Simulation summary

V4InC2Sb (P-6m2)
functional: r²SCAN+SOC
density of states within about 0.4 eV of the Fermi level: 0.734 states/eV per atom

Ti3AuC (Pm-3m), Hf substitutional on Ti, 1 in 21
functional: r2SCAN
density of states within about 0.4 eV of the Fermi level: 0.575 states/eV per atom

LaAg2Sn2 (I4/mmm)
functional: LDA
density of states within about 0.4 eV of the Fermi level: 0.283 states/eV per atom

TaMoN (P4/nmm), Se substituting for N, 12.5% Se
functional: vdW-DF
density of states within about 0.4 eV of the Fermi level: 0.292 states/eV per atom

La5Si3O (Fmmm), S substitutional on O, 1 in 4
functional: WC
remark: doubtful: the cells may differ in a second way, such as a distortion that only some of them made, so their differences needn't come from the stated change
density of states within about 0.4 eV of the Fermi level: 0.821 states/eV per atom

TiNbMoGa (P4mm)
functional: PBEsol
density of states within about 0.4 eV of the Fermi level: 0.522 states/eV per atom

NbW3S6Se2 (P3m1), Cl substitutional on Se (site 2 of 2), 1 in 8
functional: r²SCAN+D3(BJ)
density of states within about 0.4 eV of the Fermi level: 0.286 states/eV per atom

Nb8V (I4/mmm), W substituting for Nb (14-fold site), 12.5% W
functional: r²SCAN+SOC
density of states within about 0.4 eV of the Fermi level: 1.257 states/eV per atom